Calculated properties

* orthorhombic copper germanium selenide (Imm2), ε_biax = -1.5% in the (001) plane, all other strains zero: PBE+D3 density of states N(E) averaged over approximately E_F ± 0.2 eV 0.133 states/eV per atom